First-principles data

bare monoclinic-phase HfO₂ (1̄11) substrate, F atom (in F4W; bonded to W, and to Hf of the surface; F-W 2.25 Å, F-surface Hf 2.06 Å) of the adsorbed product of the step WF5* → WF4* + F* (earlier: WF6 dissociates at its bond to F), adsorption density 0.76 nm⁻² by PBEsol ΔSCF on r2SCAN+rVV10 geometries (remark: its lab check passed, but had no case like this; the product may have lower forms) -> core-level F 1s binding energy (from the vacuum level of the adsorbate-free surface, calibrated to one measured line) 690.04 eV